Calculated properties

Crystal	System	Theory	Remark	Result
reaction MoF5* + SiI3* → MoF4* + SiFI3* on the Si-terminated tetragonal MoSi2(112) surface	-	RPBE//rev-vdW-DF2	this method puts whole depositions too far uphill; an adsorbate has partly split	energy change of the surface reaction, each species adsorbed on its own -0.58 eV
electron-impact ion-pair formation from gas-phase BOCl2 giving BOCl⁺ and Cl⁻	-	CCSD(T)//ωB97X-D3(BJ)	not checked against measurements	0 K thermochemical threshold energy 9.94 eV
freestanding (111)-oriented ZrO2 thin film 2 cation layers thick, cut from the ferroelectric orthorhombic Pca2_1 phase	P ∥ c, 4 H2O(ads) per face, 46 Å² cell	HSE06 on r²SCAN+rVV10 geometries	not checked against measurements	E(parent bulk) − E(monoclinic P21/c bulk) 62.7 meV per cation
bare C54 TiSi2(001) surface	MoO2Cl2 adsorbed, 1.57 nm² of surface per supercell	r²SCAN+rVV10	the slab has a lower form	closest O···Ti contact, O of the molecule to Ti of the surface 1.84 Å; closest Mo···Si contact, Mo of the molecule to Si of the surface 2.46 Å; closest Cl···Ti contact, Cl of the molecule to Ti of the surface 2.68 Å; maximum Mo-O bond elongation upon adsorption 16 %; net Bader charge on the adsorbed molecule -2.19 e